DFT results

1. monoclinic HfO2 (P21/c), La on Hf's site next to W on Hf's site, in its lowest form at each charge: r²SCAN (remark: not checked against measurements) (0/1−) acceptor level above the valence band 3.05 eV, pressure dependence of the (0/-1) level above EV, d(ET − EV)/dP 26 meV/GPa, d(EC − ET)/dp, 0/-1 level -20 meV/GPa